Calculated properties

ordered Hf0.8Ti0.2C, (100) slab, t_film ≈ 7 Å, surface ∥ parent {310}_cubic, outermost C → Si by DFT-PBEsol -> computed VBM–CBM gap 0.00 eV
B19 PtV(001) (Pmma), d_slab = 4.7 Å by hybrid DFT (HSE06) -> computed VBM–CBM gap 0.00 eV
VHfO4 (Pmc21) by hybrid DFT (HSE06) -> computed VBM–CBM gap 2.29 eV
RhPt4Al5 (P4/m), (110) surface, 4.8 Å film by hybrid DFT (HSE06) -> computed VBM–CBM gap 0.00 eV